First-principles data

C15H14O2 (P-1) / r²SCAN with spin–orbit coupling / energy separation of the spin-split valence bands: 0.00 meV / valence-band spin-splitting constant: 0.00 eV Å / spin-orbit-induced spin splitting in the conduction band: 0.00 meV / conduction-band spin-splitting coefficient α: 0.00 eV Å
C$_{10}$H$_7$F$_2$N$_3$O (P-1, triclinic) / r²SCAN with spin–orbit coupling / energy separation of the spin-split valence bands: 0.00 meV / valence-band spin-splitting constant: 0.00 eV Å / spin-orbit-induced spin splitting in the conduction band: 0.00 meV / conduction-band spin-splitting coefficient α: 0.00 eV Å
Rb4OTe (Cmcm) / r²SCAN with spin–orbit coupling / energy separation of the spin-split valence bands: 0.00 meV / valence-band spin-splitting constant: 0.00 eV Å / spin-orbit-induced spin splitting in the conduction band: 0.00 meV / conduction-band spin-splitting coefficient α: 0.00 eV Å
CdCa$_3$Cl$_8$ (R-3m, rhombohedral) / r²SCAN with spin–orbit coupling / energy separation of the spin-split valence bands: 0.00 meV / valence-band spin-splitting constant: 0.00 eV Å / spin-orbit-induced spin splitting in the conduction band: 0.00 meV / conduction-band spin-splitting coefficient α: 0.00 eV Å
CoAu3(NH3)6(CN)6·2H2O (P-1) / r²SCAN with spin–orbit coupling / energy separation of the spin-split valence bands: 0.00 meV / valence-band spin-splitting constant: 0.00 eV Å / spin-orbit-induced spin splitting in the conduction band: 0.00 meV / conduction-band spin-splitting coefficient α: 0.00 eV Å
K2CaSi2O5(CO3) (P6322) / r²SCAN with spin–orbit coupling / energy separation of the spin-split valence bands: 0.00 meV / spin-orbit-induced spin splitting in the conduction band: 0.00 meV
La$_3$LiB$_2$O$_8$ (P-3m1, trigonal) / r²SCAN with spin–orbit coupling / energy separation of the spin-split valence bands: 0.00 meV / valence-band spin-splitting constant: 0.00 eV Å / spin-orbit-induced spin splitting in the conduction band: 0.00 meV / conduction-band spin-splitting coefficient α: 0.00 eV Å
SnGeSe3 (P21/c) / r²SCAN with spin–orbit coupling / energy separation of the spin-split valence bands: 0.00 meV / valence-band spin-splitting constant: 0.00 eV Å / spin-orbit-induced spin splitting in the conduction band: 0.00 meV / conduction-band spin-splitting coefficient α: 0.00 eV Å
Cs4AsBr (C2/c) / r²SCAN with spin–orbit coupling / energy separation of the spin-split valence bands: 0.00 meV / valence-band spin-splitting constant: 0.00 eV Å / spin-orbit-induced spin splitting in the conduction band: 0.00 meV / conduction-band spin-splitting coefficient α: 0.00 eV Å
Sb$_2$XeF$_{14}$ (P-1, triclinic) / r²SCAN with spin–orbit coupling / energy separation of the spin-split valence bands: 0.00 meV / valence-band spin-splitting constant: 0.00 eV Å / spin-orbit-induced spin splitting in the conduction band: 0.00 meV / conduction-band spin-splitting coefficient α: 0.00 eV Å
PbRb$_2$P$_2$O$_7$ (C2/c, monoclinic) / r²SCAN with spin–orbit coupling / energy separation of the spin-split valence bands: 0.00 meV / valence-band spin-splitting constant: 0.00 eV Å / spin-orbit-induced spin splitting in the conduction band: 0.00 meV / conduction-band spin-splitting coefficient α: 0.00 eV Å
Li5NbO5 (C2/c) / r²SCAN with spin–orbit coupling / energy separation of the spin-split valence bands: 0.00 meV / valence-band spin-splitting constant: 0.00 eV Å / spin-orbit-induced spin splitting in the conduction band: 0.00 meV / conduction-band spin-splitting coefficient α: 0.00 eV Å
Na2Sr5Cl12 (C2/m) / r²SCAN with spin–orbit coupling / energy separation of the spin-split valence bands: 0.00 meV / valence-band spin-splitting constant: 0.00 eV Å / spin-orbit-induced spin splitting in the conduction band: 0.00 meV / conduction-band spin-splitting coefficient α: 0.00 eV Å
AlPS$_4$ (I-4, tetragonal) / r²SCAN with spin–orbit coupling / energy separation of the spin-split valence bands: 0.00 meV / spin-orbit-induced spin splitting in the conduction band: 0.00 meV
BiN$_2$F$_5$ (Immm, orthorhombic) / r²SCAN with spin–orbit coupling / energy separation of the spin-split valence bands: 0.00 meV / valence-band spin-splitting constant: 0.00 eV Å / spin-orbit-induced spin splitting in the conduction band: 0.00 meV / conduction-band spin-splitting coefficient α: 0.00 eV Å
C21H13NOS2 (P-1) / r²SCAN with spin–orbit coupling / energy separation of the spin-split valence bands: 0.00 meV / valence-band spin-splitting constant: 0.00 eV Å / spin-orbit-induced spin splitting in the conduction band: 0.00 meV / conduction-band spin-splitting coefficient α: 0.00 eV Å
Ca5Sb4 (Cmce) / r²SCAN with spin–orbit coupling / energy separation of the spin-split valence bands: 0.00 meV / valence-band spin-splitting constant: 0.00 eV Å / spin-orbit-induced spin splitting in the conduction band: 0.00 meV / conduction-band spin-splitting coefficient α: 0.00 eV Å
C10H6I2 (Cc) / r²SCAN with spin–orbit coupling / energy separation of the spin-split valence bands: 23 meV / valence-band spin-splitting constant: 0.14 eV Å / spin-orbit-induced spin splitting in the conduction band: 0.00 meV
HgKPS$_4$ (P2$_1$/m, monoclinic) / r²SCAN with spin–orbit coupling / energy separation of the spin-split valence bands: 0.00 meV / valence-band spin-splitting constant: 0.00 eV Å / spin-orbit-induced spin splitting in the conduction band: 0.00 meV / conduction-band spin-splitting coefficient α: 0.00 eV Å
C$_{13}$H$_8$BrI$_2$NO (P-1, triclinic) / r²SCAN with spin–orbit coupling / energy separation of the spin-split valence bands: 0.00 meV / valence-band spin-splitting constant: 0.00 eV Å / spin-orbit-induced spin splitting in the conduction band: 0.00 meV / conduction-band spin-splitting coefficient α: 0.00 eV Å
Bi$_2$YRb$_3$S$_6$ (C2/m, monoclinic) / r²SCAN with spin–orbit coupling / energy separation of the spin-split valence bands: 0.00 meV / valence-band spin-splitting constant: 0.00 eV Å / spin-orbit-induced spin splitting in the conduction band: 0.00 meV / conduction-band spin-splitting coefficient α: 0.00 eV Å
CdPbSr$_2$Cl$_8$ (P2/m, monoclinic) / r²SCAN with spin–orbit coupling / energy separation of the spin-split valence bands: 0.00 meV / valence-band spin-splitting constant: 0.00 eV Å / spin-orbit-induced spin splitting in the conduction band: 0.00 meV / conduction-band spin-splitting coefficient α: 0.00 eV Å
Ba3SrCl4F4 (P4mm) / r²SCAN with spin–orbit coupling / energy separation of the spin-split valence bands: 0.00 meV / spin-orbit-induced spin splitting in the conduction band: 0.00 meV
HgKIBr$_2$ (P2$_1$/m, monoclinic) / r²SCAN with spin–orbit coupling / energy separation of the spin-split valence bands: 0.00 meV / valence-band spin-splitting constant: 0.00 eV Å / spin-orbit-induced spin splitting in the conduction band: 0.00 meV / conduction-band spin-splitting coefficient α: 0.00 eV Å
ScFr$_2$Br$_5$ (P4/mmm, tetragonal) / r²SCAN with spin–orbit coupling / energy separation of the spin-split valence bands: 0.00 meV / valence-band spin-splitting constant: 0.00 eV Å / spin-orbit-induced spin splitting in the conduction band: 0.00 meV / conduction-band spin-splitting coefficient α: 0.00 eV Å
C$_{12}$H$_{22}$CdN$_4$O$_{14}$ (P-1, triclinic) / r²SCAN with spin–orbit coupling / energy separation of the spin-split valence bands: 0.00 meV / valence-band spin-splitting constant: 0.00 eV Å / spin-orbit-induced spin splitting in the conduction band: 0.00 meV / conduction-band spin-splitting coefficient α: 0.00 eV Å
Zn$_2$MgCs$_2$S$_4$ (C2/m, monoclinic) / r²SCAN with spin–orbit coupling / energy separation of the spin-split valence bands: 0.00 meV / valence-band spin-splitting constant: 0.00 eV Å / spin-orbit-induced spin splitting in the conduction band: 0.00 meV / conduction-band spin-splitting coefficient α: 0.00 eV Å
BaV$_2$O$_8$Se (Pnma, orthorhombic) / r²SCAN with spin–orbit coupling / energy separation of the spin-split valence bands: 0.00 meV / valence-band spin-splitting constant: 0.00 eV Å / spin-orbit-induced spin splitting in the conduction band: 0.00 meV / conduction-band spin-splitting coefficient α: 0.00 eV Å
InKCs$_2$As$_2$ (Ibam, orthorhombic) / r²SCAN with spin–orbit coupling / energy separation of the spin-split valence bands: 0.00 meV / valence-band spin-splitting constant: 0.00 eV Å / spin-orbit-induced spin splitting in the conduction band: 0.00 meV / conduction-band spin-splitting coefficient α: 0.00 eV Å
Tl3YAs2O6 (P-3m1) / r²SCAN with spin–orbit coupling / energy separation of the spin-split valence bands: 0.00 meV / valence-band spin-splitting constant: 0.00 eV Å / spin-orbit-induced spin splitting in the conduction band: 0.00 meV / conduction-band spin-splitting coefficient α: 0.00 eV Å
C$_{32}$H$_{36}$Cl$_2$N$_4$O$_4$Ru (P-1, triclinic) / r²SCAN with spin–orbit coupling / energy separation of the spin-split valence bands: 0.00 meV / valence-band spin-splitting constant: 0.00 eV Å / spin-orbit-induced spin splitting in the conduction band: 0.00 meV / conduction-band spin-splitting coefficient α: 0.00 eV Å
Sc2TeO6 (P42/mnm) / r²SCAN with spin–orbit coupling / energy separation of the spin-split valence bands: 0.00 meV / valence-band spin-splitting constant: 0.00 eV Å / spin-orbit-induced spin splitting in the conduction band: 0.00 meV / conduction-band spin-splitting coefficient α: 0.00 eV Å